Computed values

We ran r2SCAN meta-GGA on interstitial H near the interface of amorphous HfO2 on amorphous InGaZn4O7 (3.9 Å into the amorphous InGaZn4O7 from interface 2, bonded to 1 O at charge +1, bonded to 2 Zn at charge -1) (remark: one site in one model; shallow levels aren't counted) and found that its stable charge across the gap of amorphous InGaZn4O7 is 1 e.
We ran transition-state theory on optB88-vdW//r2SCAN+rVV10 on the reaction [C4H9O3P]H* + MoCl5 → [C4H9O3P]MoCl4* + HCl at a full inhibitor layer of butylphosphonic acid (bound by BuPO3H2 + OH* → PC4H10O3* + H2O; 3.3 per nm²), less one molecule per cell, on amorphous HfO2 with 6.7 OH per nm² (1.19 nm² cell, gas at 10 Pa) (remark: not checked against measurements; from a constrained structure, not a true saddle; one patch of a glass that a learned potential made; the true top may be higher; with estimated vibrations) and found that its log10 of the rate constant of the reaction from the adsorbed state in s⁻¹ (400 °C) is 0.1.
We ran LAK on r2SCAN geometries on an O atom (bonded to 2 In and 1 Ga; 2.85 Å from the defect) at an O vacancy holding one H (charge -1; as H on metal; the missing O was bonded to 3 In and 1 Ga; nearest metals Ga at 2.3 Å, In at 2.3 Å, In at 2.4 Å, In at 2.5 Å and Zn at 3.1 Å) in amorphous InGaZnO_x (In/Ga/Zn molar ratio 1/2/1) (remark: such values missed their lab check; a learned potential made the glass; it may ionize in a larger cell; metals trap two of the electrons, and in HSE06 such forms are almost never as stable as charge +1; includes a lasting rearrangement of the glass) and found that its quadrupole coupling C_Q of ¹⁷O is -4.61 MHz.
When a Zn atom (bonded to 4 O; 2.52 Å from the defect) at an O vacancy holding one H (charge -1; as H on metal; the missing O was bonded to 3 In; nearest metals In at 1.9 Å, In at 2.0 Å, In at 2.2 Å, Zn at 3.0 Å and In at 3.1 Å) in amorphous-phase InGaZnO₄ is calculated with r2SCAN meta-GGA (remark: not checked against measurements; a learned potential made the glass; it may ionize in a larger cell; metals trap two of the electrons, and in HSE06 such forms are almost never as stable as charge +1; without the cell's charged background, about 0.2 eV higher per unit of positive charge; with the core hole its sign may differ), the initial-state Zn 1s binding-energy shift (relative to its element's mean in the defect-free film) is 0.21 eV and the initial-state Zn 1s binding-energy shift (relative to the same atom without the defect) is 0.13 eV.